Compound & Space group & System & Functional & Remark & Result \\
\hline
Mn₂SrP₂ & P3̄m1, No. 164 & lattice fixed to that of CaMn₂P₂ & HSE06 & doubtful: it relaxed to a cell whose proportions differ from the given one's by over 8% & min. optical phonon freq. at Γ (imag. as negative) 128.6 cm-1 \\
ZnAu₄Li₃ & P4/mmm, No. 123 & - & GAM & doubtful: it relaxed to a cell whose proportions differ from the given one's by over 8% & density of states within about 0.2 eV of the Fermi energy 0.259 states/eV per atom \\
NaLiAg2HfS4 & P-42m & - & PBEsol & - & electron effective mass m* 0.45 m0 \\
ordered MgSn₀.₅Si₀.₅N₂ & I4̄2m, No. 121 & - & PBEsol & - & formation energy per atom -0.79 eV per atom \\
RhBr₃ & C2/m, No. 12 & at p = 4 GPa & LDA (VWN) & - & theoretical VBM–CBM gap 0.99 eV \\
TiZrCu2 & P4mm & - & HSE06 & - & bulk elastic modulus 126 GPa \\
AgCu₃Ni & Cm, No. 8 & - & SCAN & doubtful: it includes the strain energy of another functional's geometry & ΔH_mix relative to NiCu₄ (I4/m) and NiAg₄ (I4/m) 64.05 meV/atom \\
Bi₃ScSe₄Te₂ & Cm, No. 8 & - & HSE06+D3(BJ) & - & theoretical VBM–CBM gap 1.15 eV \\
In4AlGaN6 & Pm & +2% uniaxial strain along [100], other dimensions held & PET-OMat-S (machine-learned potential) & without LO-TO splitting & highest Γ-point phonon frequency 633 cm-1 \\
MnHg3Se4 & P-42m & - & MACE-MPA-0 (machine-learned potential) & - & formation energy per atom -0.28 eV per atom \\
CaSi2 & P6/mmm & on the lattice of BaSi2 & PBEsol & doubtful & mean Fermi speed 7.495 10⁵ m/s \\
AlMo₆Ge & Pm3̄, No. 200 & - & r2SCAN+SOC & - & volume per atom 15.1 A^3/atom \\